- Si(111) terminated with one H per outermost Si atom, etch step (*Si)SiF3 + HF(g) + H2O(g) → *SiH + H2O(g) + SiF4(g) (HF breaking the last Si-Si back bond, with H2O as the proton's relay; once the site has reacted with 2 HF), lateral cell area of 1.15 nm²: r2SCAN+rVV10 (remark: not checked against measurements; a better way to the gas may need less; the product probably lies well above its usual form) energy change on desorption of both gaseous products 0.60 eV
- amorphous SiO2 surface bearing 4.1 Si-CH3 groups per square nanometer, etch step (*O)2Si(CH3)2 + HF(g) + NH3(g) → (*O)2SiF(CH3) + CH4(g) + NH3(g) (HF replacing CH3, with NH3 as the proton's relay), attack on the 1.84 Å bond of the Si with pre-reaction bonds to O (1.64, 1.65 Å) and C (1.84, 1.85 Å), in a cell of 1.45 nm²: HSE06-D3(BJ)//r2SCAN+rVV10 (remark: not checked against measurements; a better way to the gas may need less; may include the release of crowding strain; one patch of a glass that a learned potential made; one site of one small amorphous model) ΔE for desorbing both volatile reaction products 0.42 eV
- aminated monoclinic HfO2 (001), bearing 3.8 bridging NH2 per nm² and 3.8 bridging OH per nm², etch step *Hf + *NH2 + HF(g) + NH3(g) → *Hf-F + NH3(g) + NH3(g) (HF turning NH2 into NH3, with NH3 as the proton's relay), lateral cell area of 1.06 nm²: RPBE//r2SCAN+rVV10 (remark: not checked against measurements; a better way to the gas may need less; the surface is metastable, as it has a lower form) energy change on desorption of both gaseous products 0.44 eV
- hydroxylated m-ZrO2(-111) [4.5 bridging OH nm⁻²], etch step *Zr + *OH + HCl(g) + H2O(g) → *Zr-Cl + H2O(g) + H2O(g) (HCl turning OH into H2O, with H2O as the proton's relay), lateral cell area of 1.33 nm²: r2SCAN+rVV10 (remark: not checked against measurements; a better way to the gas may need less) energy change on desorption of both gaseous products 2.42 eV
- (0001)-oriented AlN whose top aluminum layer is 75% NH2-capped and 25% NH3-capped, etch step *Al + *NH2 + HF(g) + NH3(g) → *Al-F + NH3(g) + NH3(g) (HF turning NH2 into NH3, with NH3 as the proton's relay), periodic slab with a lateral area of 1.00 nm²: HSE06-D3(BJ)//r2SCAN+rVV10 (remark: not checked against measurements; includes a rearrangement after desorption; the polar slab has an unscreened field) ΔE for desorbing both volatile reaction products -1.91 eV